DFT results

Task: estimate the rMS-RPBEl result for the monoclinic KHfO3(010) surface (C2/c) (11.4 Å thick film) (remark: doubtful: it includes the strain energy of another functional's geometry).
Answer: surface energy per unit area 1.14 J/m²

Task: estimate the r2SCAN result for the monoclinic Ba2SnTe3(001) surface (C2/c) (13.6 Å thick film).
Answer: surface energy per unit area 0.31 J/m²

Q: What does r2SCAN give for the orthorhombic Cu5P2(010) surface (Ibam) (11.1 Å thick film)?
A: The surface energy per unit area is 0.91 J/m².

Task: estimate the HSE06 result for the orthorhombic Ta2Rh3(010) surface (Fdd2) (6.6 Å thick film) (remark: doubtful: it includes the strain energy of another functional's geometry).
Answer: surface energy per unit area 2.89 J/m²

Task: estimate the r2SCAN result for the rhombohedral TiCoSi4(11-20) surface (R-3m) (5.4 Å thick film).
Answer: surface energy per unit area 1.86 J/m²

Q: What does PBEsol give for the tetragonal TaMo(110) surface (P4mm) (4.5 Å thick film)?
A: The surface energy per unit area is 3.00 J/m².

Q: What does PBEsol give for the rhombohedral Ta4Nb3(0001) surface (R-3m) (13.2 Å thick film)?
A: The surface energy per unit area is 2.91 J/m².

Task: estimate the SevenNet-0 (machine-learned potential) result for the trigonal MnRh3Ga2(11-20) surface (P-3m1) (6.3 Å thick film).
Answer: surface energy per unit area 1.59 J/m²

Task: estimate the r2SCAN+D3(BJ)-ATM result for the (100) surface of Ti3Ru4Al (I4/mmm) (4.3 Å film).
Answer: surface energy per unit area 2.88 J/m²

Q: What does r2SCAN give for the orthorhombic Ti2Sn(001) surface (Pnma) (4.3 Å thick film)?
A: The surface energy per unit area is 1.68 J/m².

Task: estimate the HSE06 result for the (010) surface of Zr2Ta2MoC5 (Imm2) (4.5 Å film) (remark: doubtful: it includes the strain energy of another functional's geometry).
Answer: surface energy per unit area 1.66 J/m²

Task: estimate the PBEsol result for the (11-20) surface of LaCuS2 (P3m1) (6.1 Å film).
Answer: surface energy per unit area 0.58 J/m²

Task: estimate the r2SCAN result for the hexagonal CaVGe3(10-10) surface (P6_3/mmc) (10.6 Å thick film).
Answer: surface energy per unit area 0.97 J/m²

Q: What does r2SCAN give for the triclinic HfZr4N(110) surface (P-1) (3.7 Å thick film)?
A: The surface energy per unit area is 1.94 J/m².

Q: What does CHGNet 0.3.0 (machine-learned potential) give for the (100) surface of FePt (C2/m) (8.6 Å film)?
A: The surface energy per unit area is 0.68 J/m².

Task: estimate the PBEsol result for the (11-20) surface of HfNb2WN4 (P-6m2) (4.5 Å film).
Answer: surface energy per unit area 2.39 J/m²

Task: estimate the HSE06 result for the tetragonal Mg2AgGaSe4(100) surface (I-42m) (14.9 Å thick film).
Answer: surface energy per unit area 0.68 J/m²

Q: What does r2SCAN+D3(BJ) give for the cubic WPt12(001) surface (Im-3) (7.4 Å thick film) (remark: doubtful: it includes the strain energy of another functional's geometry)?
A: The surface energy per unit area is 2.36 J/m².

Q: What does r2SCAN give for the tetragonal SrCa5Zn4(110) surface (P4/mmm) (10.4 Å thick film)?
A: The surface energy per unit area is 0.61 J/m².

Task: estimate the PBEsol result for the tetragonal Sc2InAlN4(110) surface (P4mm) (8.9 Å thick film).
Answer: surface energy per unit area 0.97 J/m²

Task: estimate the WC result for the tetragonal Mg8Ga(001) surface (I4/mmm) (6.6 Å thick film) (remark: doubtful: it includes the strain energy of another functional's geometry).
Answer: surface energy per unit area 0.88 J/m²

Task: estimate the LDA result for the tetragonal ZrCo2P2(100) surface (I4/mmm) (7.3 Å thick film) (remark: doubtful: it includes the strain energy of another functional's geometry).
Answer: surface energy per unit area 2.45 J/m²

Q: What does PET-OMat-S (machine-learned potential) give for the hexagonal Mn5Co(10-10) surface (P-62m) (11.1 Å thick film)?
A: The surface energy per unit area is 2.70 J/m².

Q: What does r2SCAN+D3(BJ)-ATM+SOC give for the tetragonal Ag9Cu(110) surface (P4/m) (4.5 Å thick film) (remark: doubtful: it includes the strain energy of another functional's geometry)?
A: The surface energy per unit area is 1.32 J/m².

Q: What does r2SCAN give for the rhombohedral Mg4PdZn2(0001) surface (R-3m) (14.4 Å thick film)?
A: The surface energy per unit area is 0.78 J/m².

Q: What does r2SCAN give for the orthorhombic Ir2Si(100) surface (Pnma) (7.9 Å thick film)?
A: The surface energy per unit area is 2.51 J/m².

Q: What does r2SCAN+rVV10 give for the (10-10) surface of Cs2ThI6 (P-3m1) (14.5 Å film)?
A: The surface energy per unit area is 0.15 J/m².

Task: estimate the HSE06 result for the monoclinic Al5NAs4(010) surface (Cm) (7.7 Å thick film).
Answer: surface energy per unit area 0.64 J/m²

Q: What does r2SCAN give for the monoclinic Mg2HgSe3(010) surface (Cc) (6.4 Å thick film)?
A: The surface energy per unit area is 0.40 J/m².

Q: What does HSE12s give for the trigonal Sc3Zn2Ga(11-20) surface (P-3m1) (4.7 Å thick film) (remark: doubtful: it includes the strain energy of another functional's geometry)?
A: The surface energy per unit area is 1.44 J/m².

Q: What does MACE-MPA-0 (machine-learned potential) give for the (10-10) surface of Cu7Zn2 (P-62m) (12.0 Å film)?
A: The surface energy per unit area is 1.11 J/m².

Q: What does HSE06 give for the hexagonal YAgAl(11-20) surface (P-6m2) (4.6 Å thick film) (remark: doubtful: it includes the strain energy of another functional's geometry)?
A: The surface energy per unit area is 1.31 J/m².